{"formula": "cubic yttrium(III) oxide", "sg": "Ia-3, no. 206", "case": "N_O–Si_Y complex, q = +4, point group C1", "xc": "r2SCAN", "average Si–O bond length over 3 bonds to the defect Si [Å]": 1.635, "average N–O bond length over 2 bonds to the defect N [Å]": 1.470, "total spin magnetic moment [μ_B]": 0}
{"formula": "monoclinic HfO2", "sg": "P21/c", "case": "Nb on Hf's site next to Si on Hf's site, charge 0, C1 symmetry", "xc": "HSE06 at r2SCAN's lattice", "average Si–O bond length over 3 bonds to the defect Si [Å]": 1.661}